Computed values

Calculations on a neutral Se monovacancy in a sheet of CaMgP2Se6 (30 atoms per supercell) with AM05 (remark: doubtful) yield an ionization potential of 6.23 eV.
With HSE12, we obtain for a freestanding sheet of ordered Sn0.5Ge0.5Se2 [C2/c] (number of layers: 2) an ionization potential of 6.50 eV.
With HISS, we obtain for the (10-11) surface of SrMg2As2 [P-3m1] (16.9 Å thin film) an ionization potential of 4.33 eV.
Calculations on the (11-20) surface of Ga3BN3P [P3m1] (7.9 Å thin film) with HISS yield an ionization potential of 5.73 eV.
Calculations on the (11-20) surface of SrPtPdO6 [P312] (5.2 Å film) with DFT-HSE06 (remark: doubtful: this k-mesh is coarse for a metal) yield an ionization potential of 7.35 eV.
With DFT-PBEsol, we obtain for the (100) surface of MgZn5O6 [C2/m] (6.4 Å thin film) an ionization potential of 5.11 eV.
Calculations on the (010) surface of Tl5F3Br2 [C2/m] (8.6 Å thin film) with DFT-PBEsol yield an ionization potential of 5.41 eV.
With DFT-r2SCAN, we obtain for the (11-20) surface of ordered Ga0.5Al0.5P [R-3m] (9.6 Å thin film) an ionization potential of 5.34 eV.
With MS2, we obtain for the (11-20) surface of LiBaP [P63/mmc] (11.2 Å film) an ionization potential of 3.05 eV.
With TASK, we obtain for the (001) surface of Rb2CdF4 [I4/mmm] (20.7 Å film) an ionization potential of 5.79 eV.
Calculations on the (100) surface of KNaCdSnS4 [I-4] (13.9 Å film) with DFT-PBEsol yield an ionization potential of 6.02 eV.
Calculations on a sheet of As2OS2 [P1] (2 layers) with r2SCAN+rVV10 yield an ionization potential of 5.78 eV.
With WC, we obtain for a freestanding sheet of Li2TeI6 an ionization potential of 6.40 eV.
Calculations on the (11-20) surface of NiGeO3 [R-3] (4.9 Å film) with DFT-r2SCAN yield an ionization potential of 6.71 eV.
With DFT-r2SCAN, we obtain for the (110) surface of CaBi2O4 [Fdd2] (8.2 Å thin film) an ionization potential of 4.08 eV.
Calculations on the (100) surface of PbSn4Se5 [C2/m] (12.2 Å thin film) with DFT-r2SCAN (remark: doubtful: the cells may differ in a second way, such as a distortion that only some of them made, so their differences needn't come from the stated change) yield an ionization potential of 5.13 eV.